[Co(NH3)(OH)(H2O)4]+ in water, S = 3/2 state in an octahedral environment | B3LYP-D4/C-PCM with 12 explicit outer waters (remark: a structure keeps a stray imaginary mode) | mean bond length from Co to ammonia 2.142 Å | mean bond length from Co to hydroxide 2.034 Å | mean bond length from Co to water 2.199 Å | number of hydrogen bonds donated to the outer waters 10 | number of hydrogen bonds accepted from the outer waters 5
aqueous [Co(NH3)(H2O)5]³⁺, octahedral, singlet | B3LYP-D4/C-PCM with 12 explicit outer waters | mean bond length from Co to ammonia 1.929 Å | mean bond length from Co to water 1.926 Å | number of hydrogen bonds donated to the outer waters 10 | number of hydrogen bonds accepted from the outer waters 1